Calculated properties

With r2SCAN+rVV10, we obtain for 2D Si₂STe (SnS prototype), top Si+S, bottom Si+Te (coherent polarization reversal at fixed lattice) (remark: not checked against measurements; the gap closes away from the polar form, so it's sensitive to the k-mesh) a polarisation switching barrier of 540.69 meV per 4-atom cell.

Calculations on a SnS-type PbGeSSe monolayer in which Ge and S sit on the upper side and Pb and Se on the lower side (coherent polarization reversal at fixed lattice) with r2SCAN+rVV10 (remark: not checked against measurements) yield a polarisation switching barrier of 338.92 meV per 4-atom cell.

With r2SCAN+rVV10, we obtain for a SnS-type SnSiSSe monolayer in which Si and S sit on the upper side and Sn and Se on the lower side (coherent polarization reversal at fixed lattice) (remark: not checked against measurements; the gap closes away from the polar form, so it's sensitive to the k-mesh) a polarisation switching barrier of 911.43 meV per 4-atom cell.

With DFT (LDA), we obtain for an SnS-type monolayer of SnGeSeTe (Ge and Te above, Sn and Se below) (uniform polarization reversal at fixed lattice) (remark: not checked against measurements) a polarisation switching barrier of 1.56 meV per 4-atom cell.

With r2SCAN+rVV10, we obtain for an SnS-type monolayer of Si2SeTe (Si and Se above, Si and Te below) (uniform polarization reversal at fixed lattice) (remark: not checked against measurements; the gap closes away from the polar form, so it's sensitive to the k-mesh) a polarisation switching barrier of 346.75 meV per 4-atom cell.